Simulation summary

r2SCAN+rVV10 predicts that MnInSn2S5 (P21) has a formation energy of -0.62 eV/atom.
r2SCAN+rVV10 shifted to the HSE06 gap gives Ba2FeSbS5 (Pnma, orthorhombic) a refractive index at 589 nm (along a) of 2.72, a refractive index at 589 nm (along b) of 2.74 and a refractive index at 589 nm (along c) of 2.75.